First-principles data

Formula & Symmetry & Case & Method & Remark & Result \\
\hline
Sc$_2$Pt$_9$Zn & P4/mmm & neutral H at an interstitial site, calculated in a cell of 24 atoms & r2SCAN+SOC & - & DOS within ~0.4 eV of E$_F$ 0.592 states/eV per atom \\
NiAu$_4$Zn$_3$ & P4/mmm & - & HISS & - & DOS within ~0.4 eV of E$_F$ 0.249 states/eV per atom \\
Nb$_2$WMoSi$_8$ & Cmm2 & - & optB88-vdW & - & DOS within ~0.4 eV of E$_F$ 0.264 states/eV per atom \\
RbO$_8$ & C2/m & - & HISS & - & DOS within ~0.4 eV of E$_F$ 0.166 states/eV per atom \\
Ba$_3$Ru$_2$O$_7$ & I4/mmm & - & MS1 & - & DOS within ~0.4 eV of E$_F$ 0.281 states/eV per atom; spin polarisation of the electronic states near the Fermi level -77.78 %; largest local magnetic moment (spin contribution) 1.385 μB \\
Ru2Ni5Ge2Si2 & P3m1 & neutral Ru-on-Si antisite (11-fold site), 33-atom cell & r²SCAN & - & DOS within ~0.4 eV of E$_F$ 0.665 states/eV per atom \\
PdAu8Zn6 & R-3 & - & SOGGA & doubtful & DOS within ~0.4 eV of E$_F$ 0.296 states/eV per atom \\
UMoC$_2$ & Pnma & - & LDA (VWN) & - & DOS within ~0.4 eV of E$_F$ 0.991 states/eV per atom \\
Y$_2$NiGe$_3$ & P6/mmm & Zn substitutional on Ni, on 1 of 4 sublattice sites & PBEsol & - & DOS within ~0.4 eV of E$_F$ 0.378 states/eV per atom \\
Zr$_4$O & R-3 & neutral O monovacancy (site 2 of 2), calculated in a cell of 30 atoms & PBEsol & - & DOS within ~0.4 eV of E$_F$ 0.758 states/eV per atom \\
Hf$_2$ZrC$_2$N & P3m1 & Nb substitutional on Hf (next to 3 C and 3 N), on 1 of 8 sublattice sites & PBEsol & - & DOS within ~0.4 eV of E$_F$ 0.212 states/eV per atom \\
hafnium disilicide (HfSi$_2$) & C2/c & Sn substitutional on Si (next to 4 Hf and 4 Si), on 1 of 20 sublattice sites & HSE06 & - & DOS within ~0.4 eV of E$_F$ 0.218 states/eV per atom \\
La$_2$PdCu$_3$Zn$_4$ & P-4m2 & Au substitutional on Cu (5-fold site), on 1 of 12 sublattice sites & r²SCAN & - & DOS within ~0.4 eV of E$_F$ 0.636 states/eV per atom \\
Y$_3$Ru$_2$Al$_9$ & Immm & neutral Ru monovacancy, calculated in a cell of 28 atoms & MS1 & - & DOS within ~0.4 eV of E$_F$ 0.392 states/eV per atom \\
Ti$_5$TaIr$_2$ & P-4m2 & - & vdW-DF-cx & - & DOS within ~0.4 eV of E$_F$ 1.177 states/eV per atom \\
Mg3YCu8 & P1 & neutral Cu vacancy (site 3 of 4), 36-atom cell & MS-B86bl & - & DOS within ~0.4 eV of E$_F$ 0.450 states/eV per atom \\
Mn$_5$B$_3$ & Fmmm & neutral B monovacancy (10-fold site), calculated in a cell of 32 atoms & r²SCAN & - & DOS within ~0.4 eV of E$_F$ 0.499 states/eV per atom; spin polarisation of the electronic states near the Fermi level 18.04 %; net spin magnetic moment per cell 35.96 μB; largest local magnetic moment (spin contribution) 2.524 μB \\
LuScPd2 & Immm & - & r²SCAN & - & DOS within ~0.4 eV of E$_F$ 0.582 states/eV per atom \\
La$_3$Pt$_4$Ge$_4$ & Immm & neutral native La interstitial, calculated in a cell of 33 atoms & HSE06 & - & DOS within ~0.4 eV of E$_F$ 0.434 states/eV per atom \\
Y$_3$InN$_2$ & P6$_3$/mmc & - & r²SCAN & - & DOS within ~0.4 eV of E$_F$ 0.340 states/eV per atom \\
Zr$_5$Te$_6$ & P-3m1 & Na substitutional on Zr (site 1 of 4), on 1 of 15 sublattice sites & MS1 & - & DOS within ~0.4 eV of E$_F$ 0.638 states/eV per atom \\
HfWZn4 & F-43m & neutral Hf-on-Zn antisite, 24-atom cell & MS0 & - & DOS within ~0.4 eV of E$_F$ 0.574 states/eV per atom \\
W$_2$Ir$_5$Pt & Amm2 & - & r2SCAN-L & - & DOS within ~0.4 eV of E$_F$ 0.684 states/eV per atom \\
NbRh & P4/mmm & W substitutional on Nb, 25% W-doped & sX-LDA & - & DOS within ~0.4 eV of E$_F$ 0.701 states/eV per atom \\
LaFe$_5$Al$_7$ & C2 & Ru substitutional on Fe (next to 7 Al and 3 Fe), on 1 of 10 sublattice sites & r²SCAN & - & DOS within ~0.4 eV of E$_F$ 0.496 states/eV per atom; spin polarisation of the electronic states near the Fermi level -28.12 %; net spin magnetic moment per cell 21.02 μB; largest local magnetic moment (spin contribution) 2.821 μB \\
ZrTi3Ru2 & P4/mmm & - & PBEsol & - & DOS within ~0.4 eV of E$_F$ 0.733 states/eV per atom \\
Mg$_{14}$ZnSi & P-6m2 & - & TASK & - & DOS within ~0.4 eV of E$_F$ 0.308 states/eV per atom \\
V$_6$WGe & Pm-3 & neutral antisite Ge on the vanadium sublattice, calculated in a cell of 32 atoms & PBEsol & - & DOS within ~0.4 eV of E$_F$ 0.938 states/eV per atom \\
Pd$_4$Ni$_4$Ge$_5$Si$_3$ & Pm & - & BEEF-vdW & - & DOS within ~0.4 eV of E$_F$ 0.315 states/eV per atom \\
Ti$_2$PdSi$_2$ & P4/mbm & neutral Si monovacancy, calculated in a cell of 30 atoms & r²SCAN & - & DOS within ~0.4 eV of E$_F$ 0.623 states/eV per atom \\
hafnium(IV) telluride (HfTe$_2$) & P-3m1 & at a (0001) biaxial strain of -2.4% & r2SCAN+rVV10 & - & DOS within ~0.4 eV of E$_F$ 0.254 states/eV per atom \\
WMoSTe$_3$ & Pm & neutral Mo monovacancy (8-fold site), calculated in a cell of 24 atoms & SG4 & - & DOS within ~0.4 eV of E$_F$ 0.478 states/eV per atom \\